First-principles data

Ga–N bond-breaking step in the wet etching of GaN (modeled by the Ga(OH)₂(H₂O)-NHGa(OH)₂(H₂O) cluster) by CH3COOH(aq), extra explicit waters: 3, etchant: 1 M, path: new group binds to the metal first
functional: PBE0-D3(BJ)/SMD//B3LYP-D4
remark: this method missed its lab check; the metal has fewer neighbors than in many solids, so may react far more easily than its film; the metal may hold too few waters; ωB97M-V's barriers on metals are below measured ones; forms with a further bridge, which can be much lower, were left out
ΔG‡ at 25 °C (maximum rise in G from the reactants or any prior minimum): 52.5 kJ mol⁻¹
log10 of the pseudo-first-order Eyring rate constant per bond in s⁻¹ at 25 °C and 1 mol/L etchant: 3.6

reaction of aqueous OH⁻ with the SiF₃–SbH₂ cluster (Sb-doped Si model) breaking the Si–Sb bond, 3 additional explicit water molecules, 1 M etchant, associative mechanism
functional: PBE0-D3(BJ)/SMD//B3LYP-D4
remark: this method missed its lab check
ΔG‡ at 25 °C (maximum rise in G from the reactants or any prior minimum): 36.3 kJ mol⁻¹
log10 of the pseudo-first-order Eyring rate constant per bond in s⁻¹ at 25 °C and 1 mol/L etchant: 6.4

Si–O bond-breaking step in the wet etching of SiO₂ (modeled by the SiF₃-OSiH₃ cluster) by CH3COOH(aq), 3 additional explicit water molecules, 1 M etchant, associative mechanism
functional: r2SCAN-D4/SMD//B3LYP-D4
remark: this method missed its lab check
ΔG‡ at 25 °C (maximum rise in G from the reactants or any prior minimum): 47.4 kJ mol⁻¹
log10 of the pseudo-first-order Eyring rate constant per bond in s⁻¹ at 25 °C and 1 mol/L etchant: 4.5

HF-mediated Ge-H bond rupture of GeH₃-H with H₃O⁺, in water, 3 more waters included explicitly, 1 mol dm⁻³ etchant with its components already associated, proceeds directly with no adduct
functional: ωB97M-V/SMD//B3LYP-D4
remark: this method missed its lab check; ωB97M-V's barriers for Ge and SiGe are far above those from measured etch rates
ΔG‡ at 25 °C (maximum rise in G from the reactants or any prior minimum): 133.8 kJ mol⁻¹
log10(k_Eyring/s⁻¹) per bond at 25 °C with 1 mol/L pre-associated etchant: -10.7

water-induced Ge–Ge bond scission in the Ge(GeH₃)(OH)₂-GeH₃ cluster model of germanium in aqueous solution, no further explicit waters, etchant at 1 mol/L, an alternative to the lowest path found, direct path with no adduct
functional: PBE0-D3(BJ)/SMD//B3LYP-D4
remark: this method missed its lab check; ωB97M-V's barriers for Ge and SiGe are far above those from measured etch rates
ΔG‡ at 25 °C (maximum rise in G from the reactants or any prior minimum): 169.6 kJ mol⁻¹

attack of aqueous HF₂⁻, accompanied by NH₄⁺, that breaks the Ge–Ge bond of the Ge cluster model GeH(GeH₃)₂-GeH₃, 3 more waters included explicitly, 1 mol dm⁻³ etchant with its components already associated, proceeds directly with no adduct
functional: ωB97M-V/C-PCM//B3LYP-D4
remark: this method missed its lab check; rough, as its top isn't a saddle; ωB97M-V's barriers for Ge and SiGe are far above those from measured etch rates
ΔG‡ at 25 °C (maximum rise in G from the reactants or any prior minimum): 169.3 kJ mol⁻¹
log10(k_Eyring/s⁻¹) per bond at 25 °C with 1 mol/L pre-associated etchant: -16.9

reaction of H₃PO₄ with Cd(OH)(H₂O)₂–TeH (model compound for CdTe) that cleaves the Cd–Te linkage in aqueous solution, 1 M etchant, 3 more waters treated explicitly, direct channel with no intermediate adduct, distinct from the lowest-lying path found
functional: LC-ωPBE-D3(BJ)/SMD//B3LYP-D4
remark: this method missed its lab check; the metal has fewer neighbors than in many solids, so may react far more easily than its film; the metal may hold too few waters; ωB97M-V's barriers on metals are below measured ones
ΔG‡ at 25 °C (maximum rise in G from the reactants or any prior minimum): 60.1 kJ mol⁻¹

the aqueous oxidation of the Ge-H bond of GeH2(GeH3)-H (a cluster model of germanium) by H2SO5, 3 further explicit waters, etchant at 1 mol/L, its parts already together, one-step oxidation
functional: PBE0-D3(BJ)/SMD//B3LYP-D4
remark: this method missed its lab check; B3LYP-D4 and ωB97M-V disagree, so the saddle may be misplaced; ωB97M-V's barriers for Ge and SiGe are far above those from measured etch rates
ΔG‡ at 25 °C (maximum rise in G from the reactants or any prior minimum): 90.7 kJ mol⁻¹
log10(k_Eyring/s⁻¹) per bond at 25 °C with 1 mol/L pre-associated etchant: -3.1

aqueous reaction in which F⁻ breaks the Ge-Ge bond of the Ge model cluster Ge(GeH₃)(OH)₂-GeH₃, 2 additional explicit water molecules, 1 M etchant, associative mechanism
functional: LC-ωPBE-D3(BJ)/SMD//B3LYP-D4
remark: this method missed its lab check; ωB97M-V's barriers for Ge and SiGe are far above those from measured etch rates
ΔG‡ at 25 °C (maximum rise in G from the reactants or any prior minimum): 119.0 kJ mol⁻¹
log10 of the pseudo-first-order Eyring rate constant per bond in s⁻¹ at 25 °C and 1 mol/L etchant: -8.0

attack of H₂O₂ on the Si-N bond of the silicon nitride model cluster SiF₃-N(SiH₃)₂ in aqueous solution, cleaving it with the O-O bond of H₂O₂ preserved, with 3 extra explicit water molecules and 1 M etchant, via an associative route other than the lowest route identified
functional: LC-ωPBE-D3(BJ)/SMD//B3LYP-D4
remark: this method missed its lab check; ωB97M-V's Si-N barriers are far below those from measured etch rates
ΔG‡ at 25 °C (maximum rise in G from the reactants or any prior minimum): 51.9 kJ mol⁻¹

reaction of HF with Ge(SiH₃)(OH)₂–SiH₃ (model compound for SiGe) that cleaves the Ge–Si linkage in aqueous solution, 1 further explicit water, etchant at 1 mol/L, direct path with no adduct
functional: DLPNO-CCSD(T)/CBS//B3LYP-D4 plus ωB97M-V/SMD solvation
remark: this method missed its lab check; ωB97M-V's barriers for Ge and SiGe are far above those from measured etch rates
ΔG‡ at 25 °C (maximum rise in G from the reactants or any prior minimum): 203.5 kJ mol⁻¹
log10 of the pseudo-first-order Eyring rate constant per bond in s⁻¹ at 25 °C and 1 mol/L etchant: -22.9

water attack on a SiF₃-CH₂Si(OH)₃ cluster representing SiC or SiCO with Si–C bond rupture in aqueous medium, 3 additional explicit water molecules, pure water, associative mechanism
functional: PBE0-D3(BJ)/SMD//B3LYP-D4
remark: this method missed its lab check
ΔG‡ at 25 °C (maximum rise in G from the reactants or any prior minimum): 152.4 kJ mol⁻¹
decadic logarithm of the Eyring–Polanyi rate per bond in s⁻¹ at 25 °C in neat water: -13.9

cleavage of the Ge–Ge bond in the Ge cluster model Ge(GeH₃)(OH)₂-GeH₃ by aqueous HF₂⁻, 6 additional explicit water molecules, 1 M etchant, associative mechanism
functional: ωB97M-V/SMD//B3LYP-D4
remark: this method missed its lab check; ωB97M-V's barriers for Ge and SiGe are far above those from measured etch rates
ΔG‡ at 25 °C (maximum rise in G from the reactants or any prior minimum): 123.1 kJ mol⁻¹
log10 of the pseudo-first-order Eyring rate constant per bond in s⁻¹ at 25 °C and 1 mol/L etchant: -8.8
common logarithm of the per-bond second-order rate constant k2 in L mol⁻¹ s⁻¹ (Eyring theory, 25 °C, infinite dilution): -8.8

OH⁻-induced Si-H bond rupture in the Si(GeH₃)₃-H cluster of SiGe, with N(CH₃)₄⁺, in water, associative route in 1 M pre-associated etchant with 3 extra explicit solvent waters
functional: ωB97M-V/SMD//B3LYP-D4
remark: this method missed its lab check
ΔG‡ at 25 °C (maximum rise in G from the reactants or any prior minimum): 81.4 kJ mol⁻¹
log10(k_Eyring/s⁻¹) per bond at 25 °C with 1 mol/L pre-associated etchant: -1.5

H₃O⁺-assisted cleavage of the Si–N bond of SiH(OH)₂-NHSiH₃ (a Si3N4 model cluster) by H₃PO₄ in water, associative route in 1 M pre-associated etchant with 3 extra explicit solvent waters
functional: r2SCAN-D4/SMD//B3LYP-D4
remark: this method missed its lab check; ωB97M-V's Si-N barriers are far below those from measured etch rates
ΔG‡ at 25 °C (maximum rise in G from the reactants or any prior minimum): 17.8 kJ mol⁻¹
log10(k_Eyring/s⁻¹) per bond at 25 °C with 1 mol/L pre-associated etchant: 9.7

aqueous cleavage of the Hf-O bond of Hf(OH)₃-OZr(OH)₃ (a cluster model of doped or mixed HfO₂) by H₃PO₄, 1 M etchant, 3 extra explicit solvent waters, competing path to the lowest found, bond from metal to incoming group forms first
functional: r2SCAN-D4/SMD//B3LYP-D4
remark: this method missed its lab check; a structure keeps a stray imaginary mode; the metal has fewer neighbors than in many solids, so may react far more easily than its film; the metal may hold too few waters; ωB97M-V's barriers on metals are below measured ones; forms with a further bridge, which can be much lower, were left out
ΔG‡ at 25 °C (maximum rise in G from the reactants or any prior minimum): 55.0 kJ mol⁻¹

the aqueous cleavage of the Mo-O bond of MoO2(OH)-OMoO2OH (a cluster model of MoO3) by HF2⁻, no further explicit waters, etchant at 1 mol/L, a path on which the metal first binds the new group
functional: ωB97M-V/SMD//B3LYP-D4
remark: this method missed its lab check; another path, with a much lower barrier, may be taken instead; the metal has fewer neighbors than in many solids, so may react far more easily than its film; the metal may hold too few waters; with so few waters the barrier may be far off; ωB97M-V's barriers on metals are below measured ones; forms with a further bridge, which can be much lower, were left out
ΔG‡ at 25 °C (maximum rise in G from the reactants or any prior minimum): 11.3 kJ mol⁻¹
log10 of the pseudo-first-order Eyring rate constant per bond in s⁻¹ at 25 °C and 1 mol/L etchant: 10.8

H-rich nitride or polysilazane cluster SiH(NH₂)₂-H: Si-H bond cleavage by aqueous OH⁻, with 3 extra explicit water molecules and 1 M etchant, via an associative route other than the lowest route identified
functional: PBE0-D3(BJ)/SMD//B3LYP-D4
remark: this method missed its lab check
ΔG‡ at 25 °C (maximum rise in G from the reactants or any prior minimum): 58.8 kJ mol⁻¹

the aqueous cleavage of the Ti-N bond of TiF3-NHTi(OH)3 (a cluster model of the oxidised surface of a nitride of Ti) by HO2⁻ (keeping its O-O bond), 3 further explicit waters, etchant at 1 mol/L, a path on which the metal first binds the new group
functional: PBE0-D3(BJ)/SMD//B3LYP-D4
remark: this method missed its lab check; the metal has fewer neighbors than in many solids, so may react far more easily than its film; the metal may hold too few waters; ωB97M-V's barriers on metals are below measured ones; forms with a further bridge, which can be much lower, were left out
ΔG‡ at 25 °C (maximum rise in G from the reactants or any prior minimum): 30.6 kJ mol⁻¹
log10 of the pseudo-first-order Eyring rate constant per bond in s⁻¹ at 25 °C and 1 mol/L etchant: 7.4

H₃PO₄-mediated Si–N bond cleavage in the Si(NH₂)₂(OH)-NHSiH₃ cluster model of SiN_x in water, with 3 extra explicit water molecules and 1 M etchant, via an associative route other than the lowest route identified
functional: ωB97M-V/C-PCM//B3LYP-D4
remark: this method missed its lab check; ωB97M-V's Si-N barriers are far below those from measured etch rates
ΔG‡ at 25 °C (maximum rise in G from the reactants or any prior minimum): 55.4 kJ mol⁻¹

aqueous-phase hydrolysis of the Si-Ge linkage by H₃O⁺ in the Si(OH)₃-GeH₃ cluster representing SiGe, 3 additional explicit water molecules, 1 M etchant, associative mechanism
functional: LC-ωPBE-D3(BJ)/SMD//B3LYP-D4
remark: this method missed its lab check; probably too high, as the hydronium must stay beside the bond; ωB97M-V's barriers for Ge and SiGe are far above those from measured etch rates
ΔG‡ at 25 °C (maximum rise in G from the reactants or any prior minimum): 141.4 kJ mol⁻¹
log10 of the pseudo-first-order Eyring rate constant per bond in s⁻¹ at 25 °C and 1 mol/L etchant: -12.0

cleavage of the Si–N bond in the silicon nitride model cluster Si(NH₂)(OH)₂-NHSiH₃ by aqueous OH⁻ in the presence of N(CH₃)₄⁺, with 3 extra waters treated explicitly, 1 mol L⁻¹ preassembled etchant, via an associative path other than the lowest path identified
functional: LC-ωPBE-D3(BJ)/SMD//B3LYP-D4
remark: this method missed its lab check; ωB97M-V's Si-N barriers are far below those from measured etch rates
ΔG‡ at 25 °C (maximum rise in G from the reactants or any prior minimum): 57.3 kJ mol⁻¹

aqueous reaction SiF₃-N(SiH₃)₂ + HF₂⁻ (Si–N scission, SiN_x cluster model), 6 additional explicit water molecules, 1 M etchant, associative mechanism
functional: LC-ωPBE-D3(BJ)/SMD//B3LYP-D4
remark: this method missed its lab check; rough, as its top isn't a saddle; ωB97M-V's Si-N barriers are far below those from measured etch rates
ΔG‡ at 25 °C (maximum rise in G from the reactants or any prior minimum): 39.0 kJ mol⁻¹
log10 of the pseudo-first-order Eyring rate constant per bond in s⁻¹ at 25 °C and 1 mol/L etchant: 6.0

aqueous-phase oxidation of SiH(GeH₃)₂-GeH₃ at its Si-Ge bond by a peracetic acid/HF mixture (SiGe cluster model), 3 additional explicit water molecules, 1 M preassociated etchant, single-step oxidation
functional: ωB97M-V/C-PCM//B3LYP-D4
remark: this method missed its lab check; ωB97M-V's barriers for Ge and SiGe are far above those from measured etch rates
ΔG‡ at 25 °C (maximum rise in G from the reactants or any prior minimum): 129.9 kJ mol⁻¹
log10(k_Eyring/s⁻¹) per bond at 25 °C with 1 mol/L pre-associated etchant: -10.0

the aqueous cleavage of the Si-Ge bond of Si(GeH3)3-GeH3 (a cluster model of SiGe) by HF2⁻ with NH4⁺, 3 further explicit waters, etchant at 1 mol/L, its parts already together, direct path with no adduct
functional: PBE0-D3(BJ)/SMD//B3LYP-D4
remark: this method missed its lab check; ωB97M-V's barriers for Ge and SiGe are far above those from measured etch rates
ΔG‡ at 25 °C (maximum rise in G from the reactants or any prior minimum): 120.7 kJ mol⁻¹
log10(k_Eyring/s⁻¹) per bond at 25 °C with 1 mol/L pre-associated etchant: -8.3

Ge–Si bond oxidation by aqueous H₂O₂/NH₃ in the Ge(SiH₃)₃-SiH₃ cluster model of SiGe, 3 additional explicit waters, 1 M preassociated etchant, alternative (not the lowest) path, multistep oxidation
functional: LC-ωPBE-D3(BJ)/SMD//B3LYP-D4
remark: this method missed its lab check; ωB97M-V's barriers for Ge and SiGe are far above those from measured etch rates
ΔG‡ at 25 °C (maximum rise in G from the reactants or any prior minimum): 83.5 kJ mol⁻¹

wet-chemical cleavage of Si(OSiH₃)(SiH₃)₂-H at the Si-H bond by OH⁻ together with N(CH₃)₄⁺ in aqueous medium, as a model of native oxide on Si, associative route in 1 M pre-associated etchant with 3 extra explicit solvent waters
functional: r2SCAN-D4/SMD//B3LYP-D4
remark: this method missed its lab check; rough, as its top isn't a saddle
ΔG‡ at 25 °C (maximum rise in G from the reactants or any prior minimum): 31.4 kJ mol⁻¹
log10(k_Eyring/s⁻¹) per bond at 25 °C with 1 mol/L pre-associated etchant: 7.3

Hf–O bond cleavage of the Hf(OH)₃–OAl(OH)₂(H₂O) cluster (a doped/mixed HfO₂ model) by HF plus H₃O⁺ in water, explicit solvation by 3 extra waters, 1 molar etchant in preassociated form, bond from metal to entering group formed first
functional: LC-ωPBE-D3(BJ)/SMD//B3LYP-D4
remark: this method missed its lab check; the metal has fewer neighbors than in many solids, so may react far more easily than its film; the metal may hold too few waters; ωB97M-V's barriers on metals are below measured ones; forms with a further bridge, which can be much lower, were left out
ΔG‡ at 25 °C (maximum rise in G from the reactants or any prior minimum): 51.1 kJ mol⁻¹
log10(k_Eyring/s⁻¹) per bond at 25 °C with 1 mol/L pre-associated etchant: 3.8

H₃PO₄-assisted Si(NH₂)₂F-NH₂ + H2O reaction (aqueous Si–N cleavage, silicon nitride cluster model), 3 additional explicit water molecules, 1 M etchant, associative mechanism
functional: r2SCAN-D4/SMD//B3LYP-D4
remark: this method missed its lab check; another of the molecules may react from a side branch more easily; ωB97M-V's Si-N barriers are far below those from measured etch rates
ΔG‡ at 25 °C (maximum rise in G from the reactants or any prior minimum): 46.2 kJ mol⁻¹
log10 of the pseudo-first-order Eyring rate constant per bond in s⁻¹ at 25 °C and 1 mol/L etchant: 4.7

Ge-O bond-breaking step in wet etching of SiGe (modeled by the Ge(SiH₃)₃-OH cluster) by liquid water, direct mechanism in pure water, no adduct, 3 extra explicit H2O
functional: ωB97M-V/SMD//B3LYP-D4
remark: this method missed its lab check
ΔG‡ at 25 °C (maximum rise in G from the reactants or any prior minimum): 107.4 kJ mol⁻¹
decadic logarithm of the Eyring–Polanyi rate per bond in s⁻¹ at 25 °C in neat water: -6.0

aqueous-phase hydrolysis of the Si-N linkage by H₃O⁺ in the SiF₃-NHSi(CH₃)₃ cluster representing SiCN, with 3 extra explicit water molecules and 1 M etchant, via an associative route other than the lowest route identified
functional: r2SCAN-D4/SMD//B3LYP-D4
remark: this method missed its lab check; probably too high, as the hydronium must stay beside the bond; ωB97M-V's Si-N barriers are far below those from measured etch rates
ΔG‡ at 25 °C (maximum rise in G from the reactants or any prior minimum): 55.4 kJ mol⁻¹

Si–Ge bond oxidation by aqueous H₂O₂/NH₃ in the SiH(GeH₃)₂-GeH₃ cluster model of SiGe, extra explicit H2O: 3, etchant: 1 M and preassociated, oxidation: multistep
functional: PBE0-D3(BJ)/SMD//B3LYP-D4
remark: this method missed its lab check; ωB97M-V's barriers for Ge and SiGe are far above those from measured etch rates
ΔG‡ at 25 °C (maximum rise in G from the reactants or any prior minimum): 74.2 kJ mol⁻¹
log10(k_Eyring/s⁻¹) per bond at 25 °C with 1 mol/L pre-associated etchant: -0.2